Be incorporated on the Zr sublattice in baddeleyite (zirconia) (net spin 1 μB at charge -1 and 0 μB at charge -2) was studied in HISS (remark: it has rearranged away from the named sites; one charge is never the lowest (negative U); such values missed their lab check), where its Eem^vert (e⁻ capture, initial q = -1) equals 3.10 eV and its vertical electron photoionization energy of the defect in charge state -2 equals 6.04 eV.
Within HSE06, Rh incorporated on the Ga sublattice in InGaZnO4 (IGZO) (P2/m) (Ga and Zn ordered in rows, charge 0, spin 1, about Cs symmetry, nucleus: In with 6 O at 2.16 to 2.24 Å, 3.67 Å from the atom with the most spin) (remark: the isotropic part lacks core polarization) is found to have a ¹¹⁵In isotropic hyperfine constant of 2.29 MHz and a b(¹¹⁵In) (A∥ = a + 2b) of 0.45 MHz.
Migration of the Cd interstitial in RuSi (ruthenium monosilicide) (Pm-3m) was studied in r2SCAN, where its μ(Cd) in the lowest-energy state equals 0 Bohr magnetons, its ground-state relaxation volume equals 30.7 Å³, its shortest Cd-Ru distance in the lowest-energy state equals 2.67 Å and its shortest Cd-Si distance in the lowest-energy state equals 2.71 Å.
Lu incorporated on the Hf sublattice paired with a vacancy on the O sublattice in monoclinic hafnium oxide (P2_1/c) (on the O site with 3 Hf neighbours at a mean 2.08 Å, net spin 0 μB at charge +1 and 1 μB at charge 0, in a metastable form at charge 0) was studied in r2SCAN (remark: such energies were too low in their lab check), where its Eem^vert (e⁻ capture, initial q = +1) equals 0.19 eV and its vertical electron photoionization energy of the defect in charge state 0 equals 2.66 eV.
Within PBEsol on HSE06 geometries, Al incorporated on the Zr sublattice paired with C incorporated on the O sublattice in ordered Hf0.5Zr0.5O2 (Pc) (polar orthorhombic phase, Hf and Zr in alternate (001) planes, charge 0, spin 1/2, on the O site with 1 Hf and 2 Zr at a mean 2.11 Å, about C1 symmetry, nucleus: O with 1 C at 1.48 Å, 1 Zr at 2.11 Å and 2 Hf at 2.21 to 2.84 Å, 1.48 Å from the atom with the most spin) is found to have a ¹⁷O A_iso of -0.50 MHz, a ¹⁷O dipolar hyperfine coupling T (A∥ = a_iso + 2T) of -10.9 MHz, a ¹⁷O NQCC of -6.82 MHz and a spin density integrated over the atom's Voronoi cell of 0.068 electrons.
Within HSE06, vanadium incorporated on the Al sublattice in wurtzite aluminum nitride (charge 0, spin 1, about C3v symmetry, nucleus: N with 3 Al at 1.88 Å and 1 V at 2.01 Å, 2.01 Å from the atom with the most spin) is found to have a ¹⁴N Fermi contact hyperfine constant of -2.90 MHz, a nitrogen-14 anisotropic hyperfine parameter (A∥ − a)/2 of -0.44 MHz, a quadrupolar coupling constant CQ for nitrogen-14 of 0.00 MHz, a spin density integrated over the atom's Voronoi cell of 0.025 electrons, an integrated s spin density inside the atomic PAW sphere of -0.002 electrons and a p-orbital spin population in the atom's PAW sphere of -0.001 electrons.
the aqueous oxidation of the Si-Si bond of SiH2-Si on an edge of a ten-atom cage cut from silicon and capped with H, as on a (100) face (a cluster model of silicon) by H2SO5 (3 further explicit waters, etchant at 1 mol/L, its parts already together, one-step oxidation) was studied in r2SCAN-D4/SMD//B3LYP-D4 (remark: this method missed its lab check; the change with temperature is unreliable; another saddle is lower in this method), where its log10 k (Eyring, per bond, k in s⁻¹, 80 °C, 1 M preassociated etchant) equals -3.2 and its log10 k (Eyring, per bond, k in s⁻¹, 130 °C, 1 M preassociated etchant) equals -2.4.
An O atom (bonded to 5 In at 2.16 to 2.60 Å) in amorphous In-Ga oxide (In:Ga = 2:1) (defect-free, quenched sample 3) was studied in HSE06 on r2SCAN geometries (remark: such values missed their lab check; a learned potential made the glass), where its ¹⁷O quadrupole coupling constant (C_Q) equals 2.01 MHz.
The band of the symmetric N-C stretch of CH3 bonded to N (3 modes per cell) at the reacting site after the step O-SiMe3* + Sn(NMe2)4 → O-Sn(NMe2)3* + SiMe3(NMe2) (earlier: SiMe3(NMe2) binds at O-H and loses NMe2 as HNMe2) on OH-terminated α-cristobalite SiO2(101) with 4.9 single Si-OH groups per nm² (1.6 nm² cell) was studied in PBEsol (remark: such values missed their lab check in r2SCAN+rVV10; the product may have lower forms), where its ω_harm (intensity-weighted mean) equals 939 cm-1.
Within r2SCAN, interstitial F at the Ga core of the 30° Shockley partial in GaSb (F-43m) (Burgers vector 1/6⟨112⟩, line along ⟨110⟩, glide plane (111), core structure: glide set, with its core atoms paired along the line, one defect per 17.3 Å of line) is found to have a nearest-neighbor distance of F at the dislocation core, charge state +1 of 1.95 Å, a Löwdin charge on F at the dislocation core in charge state +1 of -0.47 e, a separation between the most favourable binding site and the centre of the dislocation core in charge state +1 of 0.6 Å and an excess Voronoi cell volume in the defect-free core at its preferred segregation site (charge state +1) of -1.3 %.
Within LAK on r2SCAN geometries, an In atom (neighbours O at 2.08, 2.10, 2.11, 2.21 and 2.22 Å; nearest metal In at 3.31 Å; 2.68 Å from the defect) at interstitial H (charge +1; as a hydroxyl; nearest metals In at 2.7 Å, In at 2.7 Å, In at 2.7 Å, In at 3.2 Å and In at 3.8 Å) in In2O3 with an amorphous structure (remark: such values missed their lab check, which had only other elements; a learned potential made the glass; the structure isn't a minimum in HSE06) is found to have a C_Q (e²qQ/h) of ¹¹⁵In of 202 MHz and a ηQ of 0.48.
A random distribution of Ti on the Si sublattice of TiSi (titanium monosilicide) (Pnma) (3.1 per 100 lattice sites, or 6% of the Si sites, begun with parallel moments) was studied in r2SCAN on PBEsol geometries (remark: this functional tends to overestimate metals' moments; relaxed without spin), where its average magnitude of the atomic magnetic moments equals 0.04 Bohr magnetons and its maximum absolute atomic magnetic moment equals 0.82 Bohr magnetons.
Within r2SCAN+rVV10 on rev-vdW-DF2 geometries, an ordered monolayer of the alkyne C12H5F17 (R-C≡CH → RCC* + ½ H2, R = 1H,1H,2H,2H-perfluorodecyl) on bare Ta(110) (2.61 molecules per nm², 1 per cell) (remark: not checked against measurements) is found to have a per-molecule reaction energy ΔEr (from the uncoated surface and gaseous reactant, ΔEr < 0 favorable) of -5.18 eV and a substrate work function before coating of 5.02 eV.
Rh substituting for one Ru atom in the first layer of the Ru(10-10) surface was studied in BEEF-vdW on rescaled rev-vdW-DF2 geometries (remark: the same calculation in rev-vdW-DF2 missed its lab check on pure metals), where its E_sub (Rh replacing Ru, solid Rh and Ru as references) equals -0.39 eV and its energy of the impurity at this site relative to the same kind of site 4.6 Å deep (negative means more stable here) equals -0.35 eV.
N incorporated interstitially just under the mixed Co–Si termination of CoSi(100) (1.3 N atoms/nm², most stable site 2.15 to 4.3 Å deep) was studied in BEEF-vdW on rescaled rev-vdW-DF2 geometries (remark: the same calculation in rev-vdW-DF2 missed its lab check on pure metals), where its ΔE vs. N(ads) equals 2.42 eV.
Within r2SCAN+rVV10, the band of the bend of OH bonded to Al (one mode per cell) on hydroxylated α-Al2O3(0001), with 5.1 terminal OH and 5.1 bridging OH per nm² (1.4 nm² cell) (remark: such values missed their lab check in r2SCAN+rVV10) is found to have a harmonic frequency of 665 cm-1.
the gas-phase reaction In(CH3)F2 + HF → InF3 + CH4 was studied in r2SCAN-D4//ωB97X-D3(BJ) (remark: the same calculation in ωB97M-V missed its lab check on activation energies), where its enthalpy barrier at 298 K with respect to the free reactants on the singlet potential energy surface equals 38.1 kJ mol⁻¹.
Ru incorporated on the Al sublattice in Al7BN8 (Cm) (an ordered alloy, on the 4b site with 4 N neighbours at a mean 1.90 Å) was studied in DD-RSH-CAM, where its nearest-neighbor Ru-N distance (charge state 0) equals 1.97 Å, its magnitude of the Ru displacement from its lattice site for defect charge 0 equals 0.23 Å, its nearest-neighbor Ru-N distance (charge state -1) equals 2.10 Å, its magnitude of the Ru displacement from its lattice site for defect charge -1 equals 0.28 Å, its nearest-neighbor Ru-N distance (charge state -2) equals 2.15 Å and its magnitude of the Ru displacement from its lattice site for defect charge -2 equals 0.29 Å.
An isolated 3.08 nm thick (111) slab of Rh (rhodium) (Fm-3m) (14 atomic layers, with 8 H atoms/nm² adsorbed in an ordered layer on the top face) was studied in PBEsol on rescaled r2SCAN geometries (remark: this method missed its lab check on elements' work functions), where its average work function of the top and bottom surfaces equals 5.29 eV.
Within binary-encounter-Bethe (BEB) theory on G0W0 levels//ωB97X-D3(BJ), gaseous GeHEt (name: ethylhydridogermanium) (remark: this method missed its lab check) is found to have a maximum total electron-impact ionization cross section of 10.8 Å².
HI/Mo(110) with 2.3 EtCp nm⁻² preadsorbed (1.75 nm² cell) was studied in rev-vdW-DF2 (remark: an adsorbed state may be short-lived; only a state on top of the layer, and a chemisorbed one may have been missed), where its I–H bond length in the adsorbate equals 1.64 Å.
Within HSE06 on r2SCAN geometries, a Zn atom (bonded to 4 O at 1.94 to 2.02 Å) in amorphous Ga-Zn oxide (Ga:Zn = 2:1) (defect-free, quenched sample 4) (remark: such values missed their lab check; a learned potential made the glass) is found to have a C_Q(⁶⁷Zn) of 19.1 MHz.
Ga on As's site next to Zn on Ga's site in zinc-blende GaAs (F-43m) (charge 0, spin 1/2, about Cs symmetry, nucleus: As with 4 Ga at 2.45 to 2.46 Å, 8.03 Å from the atom with the most spin, mean of 2 alike) was studied in PBEsol on HSE06 geometries (remark: probably depends on the cell's size; the isotropic part lacks core polarization; in a test radical the isotropic part was over 25% off the all-electron value), where its ⁷⁵As isotropic hyperfine coupling constant a_iso equals 6.54 MHz and its ⁷⁵As dipolar hyperfine coupling A_dip (A∥ = A_iso + 2A_dip) equals 9.03 MHz.
Within ωB97M-V/SMD//B3LYP-D4, the attack of two HF molecules in water that cleaves the Si–O bond of Si(OH)2F-OSiH3 (a molecular model of SiO2) (3 further explicit waters, etchant at 1 mol/L, its parts already together, a second alternative to the lowest path found, associative path) (remark: this method missed its lab check) is found to have a ΔG‡(25 °C, largest rise from reactants or any earlier minimum) of 49.9 kJ mol⁻¹.
Within r2SCAN+rVV10, the reaction Si-H* + SiH(NMe2)3 → Si-SiH(NMe2)2* + HNMe2 (ligand exchange on a hydrogen-ended surface) on H-terminated Si(111) (one H per surface Si atom) (1.15 nm² cell) (remark: the saddle covers only part of the step; so low a frequency is only rough) is found to have a lower limit on νi of the TS imaginary mode of 77 cm-1.
A vacancy on the Si sublattice paired with an interstitial F atom in 4H-silicon carbide (4H polytype, charge -3, Cs symmetry, atom: the defect's F, with 1 C as neighbours) was studied in r2SCAN, where its Einstein frequency along the stiffest axis (all other atoms fixed) equals 696 cm-1, its Einstein-oscillator wavenumber ν̃_E for one atom vibrating along its second-stiffest axis in an otherwise rigid lattice equals 237 cm-1 and its lowest principal Einstein frequency of the atom with the rest of the lattice held fixed equals 195 cm-1.
the second TS for breaking the Ge-Ge bond of Ge(GeH3)(OH)2-GeH3 (model cluster for germanium) by OH⁻ in water (no further explicit waters, etchant at 1 mol/L, associative path; at this point: Ge-Ge breaks) was studied in B3LYP-D4/C-PCM, where its d(Ge–Ge) for the bond to the leaving group equals 3.200 Å and its unsigned wavenumber of the imaginary mode equals 67 cm-1.
the gas-phase dissociative ionization e⁻ + BPhCl2 → BCl2 + Ph⁺ + 2 e⁻ was studied in ωB97M-V//ωB97X-D3(BJ) (remark: not checked against measurements), where its 0 K thermochemical limit for the reaction equals 13.27 eV.
Within PBEsol on HSE06 geometries, a N antisite on the Ga site in hexagonal gallium nitride (charge -2, spin 1, about C1 symmetry, nucleus: Ga with 4 N at 1.84 to 2.01 Å, 2.79 Å from the atom with the most spin) (remark: the state is in doubt; the ground state is unsure; the isotropic part lacks core polarization) is found to have an isotropic hf interaction constant a of ⁶⁹Ga of -7.59 MHz and an anisotropic part (A∥ − a_iso)/2 of the ⁶⁹Ga hyperfine interaction of 0.77 MHz.
The reaction N-Ti(NH2)(NMe2)2* + NH3 → N-Ti(NH2)2(NMe2)* + HNMe2 (co-reactant's ligand exchange; following N-H* + Ti(NMe2)4 → N-Ti(NMe2)3* + HNMe2 and then N-Ti(NMe2)3* + NH3 → N-Ti(NH2)(NMe2)2* + HNMe2; the grafted Ti is bonded to one NH of the surface) on β-Si3N4(0001) terminated with 6.0 NH2 and 6.0 NH groups per nm² (1.50 nm² cell) was studied in rev-vdW-DF2//r2SCAN+rVV10 (remark: not checked against measurements), where its energy change on reactant adsorption (adsorbed minus separated) equals -0.31 eV, its energy of the separated products relative to the separated reactants equals 0.30 eV, its energy of reaction ΔEr at the most favourable site studied (reactants and products both separated) equals 0.20 eV, its ΔE (separated reactants → adsorbed products, before desorption) equals 0.31 eV and its energy required to desorb the gaseous product equals -0.01 eV.
Within r2SCAN, migration of the Na interstitial in Ni3Si (trinickel silicide) (Pm-3m) is found to have a net atomic charge of Na from Bader analysis, lowest-energy state of 0.74 e, a μ(Na) in the lowest-energy state of 0 Bohr magnetons, a ground-state relaxation volume of 25.8 Å³, a shortest Na-Ni distance in the lowest-energy state of 2.54 Å and a shortest Na-Si distance in the lowest-energy state of 2.65 Å.
carbon on the oxygen site with added hydrogen near the interface of a-HfO2 on a-InGaZn4O7 (3.7 Å into the amorphous InGaZn4O7 from interface 1) was studied in r2SCAN (remark: one site in one model; shallow levels aren't counted; the passivant doesn't stay bonded at the defect; includes a wider rearrangement of the stack), where its thermodynamically stable charge state for all Fermi levels in the gap of amorphous InGaZn4O7 equals 5 e.